Q: What does DD-PBE0 on HSE06 geometries give for a Pd_Al center in wurtzite aluminium nitride (charge +2, spin 1/2, about Cs symmetry, nucleus: Al with 4 N at 1.87 to 1.96 Å, 3.21 Å from the atom with the most spin, mean of 2 alike) (remark: the isotropic part lacks core polarization)?
A: The isotropic component of the aluminum-27 hyperfine interaction is 4.19 MHz and the ²⁷Al dipolar hyperfine coupling b (A_∥ = a_iso + 2b) is 0.65 MHz.